Compound & System & Functional & Remark & Smallest-magnitude principal value of the ²⁹Si hyperfine tensor [MHz] & Middle principal silicon-29 HFC value by magnitude [MHz] & ²⁹Si HF tensor principal value A_ii (largest in magnitude) [MHz] \\
\hline
zinc-blende CSi & Sc replacing Si, 3C polytype, charge 0, spin 1/2, about C3v symmetry, nucleus: Si with 4 C at 1.88 to 1.89 Å, 3.3 Å from the atom with the most spin, mean of 3 alike & HSE & the isotropic part lacks core polarization & 1.88 & 2.82 & 3.19 \\